Simulation summary

Calculations on Al substituting for Ge (Al$_{Ge}$) in ordered Ge$_{0.25}$Si$_{0.75}$ (space group Amm2) ((11-20)-oriented, in-plane biaxial strain of +0.75%, 1 of 8 sites doped) with PET-OMAD-S (machine-learned potential) yield a substitution energy E$_{sub}$ of 0.72 eV.

Calculations on the neutral C vacancy (V$_{C}$) (site 4 of 5) in C$_{5}$MoSi$_{4}$ (space group R3m) (supercell size: 40 atoms) with DFT-PBEsol yield a D(E) averaged from about 0.4 eV below to about 0.4 eV above E$_{F}$ of 0.263 states/eV per atom.